Computed values

C₂Nb [P6₃/mmc, #194] / HISS / calculated band gap 0.0 eV
Sc4CoPd2Zn [R-3m], neutral Pd vacancy, 32-atom cell, from the pure elements / SevenNet-0 (machine-learned potential) / defect formation energy 1.9 eV